Q: What does ωB97M-V//r2SCAN+rVV10 give for atomic H adsorbed on bare Si(100), with buckled dimers (p(2×2)) (coverage 0.85 per nm²) (remark: the same calculation in r2SCAN+rVV10 missed its lab check)?
A: The adsorption energy (negative if bound) is -3.24 eV and the adsorption energy (against half a free H2 molecule) is -0.88 eV.

Q: What does DFT (PBEsol) give for HfO2 (Pca2₁) doped with Ti at 6.25% of the cation sublattice ((111) film at -3% biaxial strain, one quasi-random Hf30Ti2O64 cell, single domain, axis 1 the long one and 3 along the polarization as counted from fluorite) (remark: not checked against measurements)?
A: The elastic constant C44 is 92 GPa, the elastic constant C55 is 102 GPa and the elastic constant C66 is 144 GPa.

Task: estimate the r2SCAN+rVV10 result for Ni/Ni(110), single adatom (remark: this method missed its lab check on barriers).
Answer: hopping diffusion barrier in the easiest direction 0.361 eV, hopping diffusion barrier in the second easiest direction 1.320 eV and barrier for exchange with a surface atom 0.461 eV

Task: estimate the r2SCAN+rVV10 result for the reaction Si-O + NH3 → Si-NH2 + H-O of one molecule with one Si-O bond in normal-density amorphous SiO2 generated by bond switching (at one 1.63 Å bond picked for a low transition state, with the attacked Si bonded to 4 O, and the leaving O to 2 Si at an angle of 133° to the bond, with the molecule beside it, before it reacts) (remark: the glass is a bond-switching model; other bonds change too).
Answer: Bader charge of the attacked Si 3.26 e, Bader charge of the leaving O -1.63 e, Bader charge of the molecule's N -1.27 e and Bader charge of the transferred H 0.44 e

Q: What does B2GP-PLYP-D3(BJ)//ωB97X-D3(BJ) give for the reaction As(SiH3)2(g) + e⁻ → As(SiH3)⁻(g) + SiH3⁺(g) + e⁻ (remark: not checked against measurements)?
A: The thermochemical threshold energy at 0 K is 9.17 eV.

Task: estimate the r2SCAN + T-matrix and Boltzmann transport result for copper in an interstitial position in alpha-alumina (R-3c) (charge +1, no free-carrier scattering, 1e20 defects/cm³, averaged over directions) (remark: this method missed its lab check on dopants that give free carriers; the defect's scattering is probably a little low; rough, as an atom is too loosely held to be harmonic).
Answer: lattice thermal conductivity at 200 K 49.0 W/(m K), lattice thermal conductivity at 400 K 22.2 W/(m K) and lattice thermal conductivity at 600 K 15.1 W/(m K)

Task: estimate the PBE0-D3(BJ) result for gaseous [V(CF3)4]2 (remark: a ground state's spin is unsure).
Answer: energy of the broken-symmetry singlet relative to the triplet 0.0 kJ/mol

Q: What does PBEsol (partly with r2SCAN force constants) + T-matrix and Boltzmann transport give for substitutional gold on the carbon site in 4H-silicon carbide (P63mc) (4H polytype, hexagonal (h) C site, charge +3, no free-carrier scattering, 1e20 defects/cm³, averaged over directions) (remark: the same calculation in r2SCAN missed its lab check on dopants that give free carriers; the defect's scattering is probably a little low; from a small supercell, whose images affect the defect strongly)?
A: The reduction of the lattice thermal conductivity at 300 K is 71 % and the added thermal resistivity at 300 K is 5.7 m K/kW.